Crystal  Symmetry  Theory  Remark  ΔH_mix relative to Al5N2P3 (Imm2) and Al5N2Sb3 (Imm2) [meV/atom]
Al5N2Sb2P  Cm  HISS  doubtful  46.79